- Y-Ni-Cu compound Y₂Ni₂Cu₃ [C2/m, No. 12], (100) face, 13.2 Å film: HSE06 hybrid DFT (remark: doubtful: it includes the strain energy of another functional's geometry) γ_surf 1.06 J/m^2
- PtSrPoO₆ [P312, No. 149], neutral Po self-interstitial (Poᵢ), 27-atom cell, from the pure elements: BEEF-vdW E_form 1.74 eV
- Pt-Al compound PtAl₈ [I4/mmm, No. 139], Ni-on-Pt substitution (NiPt), 1 in 8: r2SCAN meta-GGA energy of substitution 1.21 eV
- PdS [P-3m1], neutral S vacancy, under +2% of biaxial strain in the (0001) plane, 36-atom cell: DFT (PBEsol) mean radial displacement of the defect's first coordination shell (positive outward) -0.279 Å, largest host-atom relaxation distance 0.354 Å
- VMo4Ge3 [I4/mcm], (101) surface, 8.7 Å film: r2SCAN meta-GGA γ_surf 1.91 J/m^2
- NbSe₂Cl₂ [P1̄, No. 2]: HSE06+D3 calculated direct gap Eg,dir 2.033 eV, harmonic mean of the directional hole effective masses 2.624 m0
- zirconium platinum germanide Zr₂PtGe [P2₁/m, No. 11]: DFT (PBEsol) lowest ω_opt(Γ) (< 0 if imaginary) 73.67 cm⁻¹
- copper molybdenum oxide CuMoO₄ [Cmcm, No. 63], (100) face, 8.4 Å film: r2SCAN meta-GGA average nearest-neighbor distance 1.810 Å, film thickness t from the outermost nuclear positions 7.842 Å, minimum interatomic distance 1.732 Å